Calculated properties

At the HSE06 level, CsKZn2O3 [Cm] shows an average volume per atom of 17.3 Å³ per atom.

At the r2SCAN level, Mg2GaO2(BO3) [Pbam, #55] shows an average volume per atom of 9.3 Å³ per atom.